- reaction Al(C2H5)3* → Al(C2H5)2* + C2H5* on Al-terminated RuAl(100) precovered with 2.5 (EtCp) per nm², periodic surface cell of 1.61 square nanometres: harmonic transition-state theory on optB88-vdW//rev-vdW-DF2 (remark: the same calculation in rev-vdW-DF2 missed its lab check on clean surfaces' barriers; the barrier may be far too high, as the path may not begin at the reactant's lowest pose; the layer rearranges into a higher form than its reference, and a lower one may exist; the search may have missed a lower arrangement of the layer; any barrier to entering the layer is left out; no saddle, and the path may rise further; may be too fast, as any rise to the separated fragments isn't counted) base-10 logarithm of the reaction probability per incident gas molecule at 300 °C, if not blocked by the layer -7.0
- amorphous phase of In-Ga-Zn-O with 2:1:3 cation stoichiometry, Zn atom (bonded to 4 O; to 5 O without the defect; 2.40 Å from the defect) at an O vacancy (charge +2; the missing O was bonded to 1 In, 1 Ga and 2 Zn; nearest metals Zn at 2.2 Å, Ga at 2.3 Å, Zn at 2.4 Å, In at 2.6 Å and Zn at 3.4 Å): r²SCAN (remark: not checked against measurements; a learned potential made the glass; without the cell's charged background, about 0.2 eV higher per unit of positive charge; with the core hole its sign may differ) Zn 1s BE shift (initial state only) vs. mean Zn BE of the defect-free film 0.24 eV, Zn 1s binding energy shift without final-state effects, relative to the same atom in the absence of the defect 0.32 eV
- monoclinic hafnium oxide [P2_1/c], interstitial rhodium atom, charge +2, spin 1/2, about Ci symmetry, nucleus: Rh with 4 O at 2.00 to 2.01 Å and 2 Hf at 2.57 Å, part of the defect and with the most spin: HSE (remark: transition-metal guests' couplings missed their lab check; the orbital term is left out, and may be large) principal component of the ¹⁰³Rh A tensor smallest in absolute value -75.6 MHz, principal component of the ¹⁰³Rh A tensor intermediate in absolute value -87.3 MHz, rhodium-103 principal hyperfine constant largest in magnitude -139 MHz, core-polarisation contribution to the isotropic ¹⁰³Rh hyperfine constant 13.6 MHz
- bare monoclinic ZrO2(-111), ordered monolayer of the carboxylic acid C12H24O3 (R-COOH → RCOO* + H*, R = 11-hydroxyundecyl, H* on a surface anion): BEEF-vdW on rev-vdW-DF2 geometries (remark: not checked against measurements; a small difference, which magnifies errors) differential reaction energy per molecule from 2.25 to 4.51 molecules/nm² (negative = favorable) -1.8 eV
- 4H-SiC [P63mc], B on Si's site, on the 2b site with 4 C neighbours at a mean 1.89 Å: DD-RSH-CAM (remark: a further charge may be stable; this method missed its lab check) highest stable charge state 0.00 e, lowest thermodynamically stable charge state -1 e
- hafnium diffusion along the Σ5 (310)[001] symmetric tilt grain boundary in fcc rhodium: r²SCAN (remark: this method missed its lab check) activation energy for migration of the Hf–vacancy pair on Rh sites along [001] 1.35 eV, activation energy for migration of the Hf–vacancy pair on Rh sites along [1-30] 1.52 eV, migration energy of the Hf interstitial or interstitialcy along [001] 1.42 eV
- the reaction Si3H8* → SiH3SiH2* + SiH3* on Si-terminated NbSi2(10-12) precovered with 13.7 Si per nm², 1.53 nm² cell: r²SCAN+rVV10//rev-vdW-DF2 (remark: the same calculation in rev-vdW-DF2 missed its lab check on clean surfaces' barriers; the layer has a lower arrangement that the search missed; it binds differently on the clean surface; the clean surface's value is doubtful) transition-state destabilisation relative to the clean surface, both energies referenced to the gas (positive = less stable) 1.87 eV
- amorphous phase of In-Ga-Zn-O with 5:1:3 cation stoichiometry, In atom (bonded to 6 O; 2.07 Å from the defect) at an O vacancy (charge +2; the missing O was bonded to 2 In and 2 Zn; nearest metals In at 2.1 Å, Zn at 2.4 Å, In at 2.6 Å, Zn at 2.8 Å and Zn at 2.8 Å): r²SCAN (remark: not checked against measurements; a learned potential made the glass; includes a lasting rearrangement of the glass; without the cell's charged background, about 0.2 eV higher per unit of positive charge; with the core hole its sign may differ) In 1s BE shift (initial state only) vs. mean In BE of the defect-free film 0.32 eV, In 1s binding energy shift without final-state effects, relative to the same atom in the absence of the defect 0.36 eV
- V on Ni's site in amorphous Ni50Ta50, mean over sites: r²SCAN (remark: not checked against measurements; a learned potential made the glass; only 1 site gave a value; sites were chosen for an easy hop of the host's atom) energy barrier for hopping into an adjacent Ni vacancy 2.29 eV
- vapor-phase oxidative addition (OA) step NiCl2 + CH4 → NiH(CH3)Cl2: ωB97X-D3(BJ) ΔS‡ for the triplet channel referenced to the isolated reactants (T = 298 K, p = 1 bar) -79.5 J/(mol K), zero-point correction to the triplet barrier height measured from the separated reactants -17.0 kJ/mol
- bare Ge(100) slab with p(2×2) dimer buckling, surface Ge atom (bonded to 3 Ge, and to S of the adsorbate; 0.7 Å below the adsorbate-free surface's top heavy atom) beside intact adsorbed MeSH, coverage 0.78 × 10¹⁴ cm⁻²: HSE06 ΔSCF on r²SCAN+rVV10 geometries (remark: its lab check passed, but had no case like this; a 3p hole stands in for the 3d one) Ge 3d5/2 BE (vs. E_vac of the adsorbate-free surface, one-point calibration to experiment) 34.19 eV, Ge 3d5/2 CLS relative to the substrate component 0.36 eV
- Ir(111) + 1/4 ML O (fcc hollows, 2×2), band of the bend of CH bonded to two C and Ru (mixed with the C-C stretch of CH bonded to two C and Ru; the 4th highest in wavenumber of 6 such; 2 modes per cell) at the reacting site after the step RuCp2 → Ru(C5H5)* + C5H5*, slab model with a cell area of 1.0 nm²: r²SCAN+rVV10 (remark: the product may have lower forms) participation of the named motion in the band 58 %
- rutile titanium dioxide, titanium-site ruthenium, spin magnetic moments of 3 and 2 μB in charge states +1 and 0, respectively, metastable in charge state +1: r²SCAN (remark: the carrier changes its orbital on the way; depends on the cell's size; the host also self-traps holes; such barriers missed their lab check, and real ones can be far lower) classical hole capture barrier at charge 0 from the configuration coordinate diagram 0.05 eV, Marcus barrier height for hole trapping at the defect with charge 0 0.06 eV
- amorphous phase of In-Ga-Zn-O with 5:1:6 cation stoichiometry, O atom (bonded to 1 In, 1 Ga and 2 Zn; 3.54 Å from the defect) at interstitial H (charge +1; as a hydroxyl; nearest metals Zn at 2.4 Å, Ga at 2.6 Å, Zn at 2.6 Å, Zn at 2.7 Å and In at 2.8 Å): HSE06 on r²SCAN geometries (remark: such values missed their lab check; a learned potential made the glass) nuclear quadrupole coupling constant C_Q of ¹⁷O 3.08 MHz
- the reaction HCHO* → HCO* + H* on Al-terminated NiAl(100): rev-vdW-DF2 d(C–H) at the transition state for the bond being cleaved 1.79 Å, imaginary frequency of the transition state (magnitude, rigid slab) 574 cm⁻¹, q_Bader(ads) at the TS -1.68 e, ΔE_ZPE‡ for the forward reaction -0.16 eV
- splitting of surface-bound SiH3Cl into adsorbed SiH2Cl and one hydrogen adatom on the silicon-terminated (112) face of tetragonal WSi2 precovered with 8.0 chlorine atoms per square nanometer, periodic surface cell of 1.24 square nanometres: optB88-vdW//rev-vdW-DF2 (remark: the same calculation in rev-vdW-DF2 missed its lab check on clean surfaces' barriers; the layer has a lower arrangement that the search missed; the surface itself rearranges; the layer rearranges into a higher form than its reference, and a lower one may exist; may include a further rebuilding of the surface) Ea,app (from the gas-phase reactant) 1.08 eV